[r2SCAN] amorphous W55Mo45 (remark: a learned potential made the glass; some cells are partly ordered; not converged): thermopower at 300 K = 2.0 μV/K
[r2SCAN] Mo60B40 glass (remark: a learned potential made the glass; not converged): thermopower at 300 K = -2.8 μV/K
[r2SCAN] Ni50Ti28N22 glass (remark: a learned potential made the glass; the alloy has partly unmixed; some cells are partly ordered; not converged): thermopower at 300 K = -1.5 μV/K
[r2SCAN] amorphous W57Ti35Zn8 (remark: a learned potential made the glass; some cells are partly ordered; not converged): thermopower at 300 K = 2.5 μV/K
[r2SCAN] Zr67B22Nb11 glass (remark: a learned potential made the glass; not converged): thermopower at 300 K = 2.6 μV/K
[r2SCAN] Cu66Si34 glass (remark: a learned potential made the glass; some cells are partly ordered; not converged): thermopower at 300 K = 0.3 μV/K
[r2SCAN] W67B33 glass (remark: a learned potential made the glass; not converged): thermopower at 300 K = -2.5 μV/K
[r2SCAN] Ni44Ta31B18P7 glass (remark: a learned potential made the glass; not converged): thermopower at 300 K = 0.5 μV/K
[r2SCAN] amorphous Ni54Ta40P6 (remark: a learned potential made the glass; some cells are partly ordered; not converged): thermopower at 300 K = 0.5 μV/K
[r2SCAN] Ni59Al22Nb12W7 glass (remark: a learned potential made the glass; some cells are partly ordered; not converged): thermopower at 300 K = 1.4 μV/K
[r2SCAN] amorphous Mo51W49 (remark: a learned potential made the glass; some cells are partly ordered; not converged): thermopower at 300 K = 2.3 μV/K
[r2SCAN] Zr74B17Si9 glass (remark: a learned potential made the glass; not converged): thermopower at 300 K = 1.2 μV/K
[r2SCAN] Zr55Cu30Al10Ni5 glass (remark: a learned potential made the glass; not converged): thermopower at 300 K = 2.3 μV/K
[r2SCAN] W60Zr24B16 glass (remark: a learned potential made the glass; not converged): thermopower at 300 K = 3.1 μV/K
[r2SCAN] amorphous Ta80Ni20 (remark: a learned potential made the glass; some cells are partly ordered; not converged): thermopower at 300 K = 3.0 μV/K
[r2SCAN] amorphous Mo60Y24Ti16 (remark: a learned potential made the glass; not converged): thermopower at 300 K = 2.3 μV/K
[r2SCAN] Mg70Zn27Au3 glass (remark: a learned potential made the glass; not converged): thermopower at 300 K = 2.4 μV/K
[r2SCAN] Ca54B24Si15Zr7 glass (remark: a learned potential made the glass; not converged): thermopower at 300 K = -4.0 μV/K
[r2SCAN] Ni50B33W17 glass (remark: a learned potential made the glass; not converged): thermopower at 300 K = 2.4 μV/K
[r2SCAN] amorphous Ir39Ti33Zr28 (remark: a learned potential made the glass; not converged): thermopower at 300 K = 3.8 μV/K
[r2SCAN] Ni61Pt22B17 glass (remark: a learned potential made the glass; not converged): thermopower at 300 K = 1.0 μV/K
[r2SCAN] amorphous Cu70Zr18Si12 (remark: a learned potential made the glass; not converged): thermopower at 300 K = 3.8 μV/K
[r2SCAN] Ti65P18Al17 glass (remark: a learned potential made the glass; not converged): thermopower at 300 K = -0.1 μV/K
[r2SCAN] Zr78Si22 glass (remark: a learned potential made the glass; not converged): thermopower at 300 K = 1.6 μV/K